First-principles data

compound, space group, case, method, remark, result
GeBiSbTe4, -, atomically thin sheet, MS2, doubtful, electron affinity (EA) 4.41 eV
orthorhombic Fe-Pt-Pd-Ni compound Fe3PtPdNi, No. 25, -, PBE, -, lattice parameter along the a axis 2.671 angstrom; unit cell dimension b 3.695 angstrom; lattice constant c 7.972 angstrom; theoretical density 11.14 g/cm^3; average distance from each atom to its closest neighbor 2.548 angstrom
rhombohedral Na2Li2OTe, No. 160, -, PBEsol, doubtful, hole effective mass m_h* harmonically averaged over directions 0.483 m_0
Sb2Se2Te, -, atomically thin sheet, HSE06+D3(BJ), doubtful, electron affinity (EA) 4.65 eV
monoclinic CoVAsO6, No. 9, -, r2SCAN+rVV10, -, computed band-gap energy 1.10 eV
hexagonal Ti3Co3GeSi2, No. 174, -, SevenNet-l3i5 (machine-learned potential), -, volume per atom 13.2 Å^3/atom
tetragonal Li2TaSbO6, No. 83, -, PET-OMAD-S (machine-learned potential), -, C44 68.77 GPa
orthorhombic Pt2GeNi, No. 31, -, PET-OMat-S (machine-learned potential), -, bulk modulus 172 GPa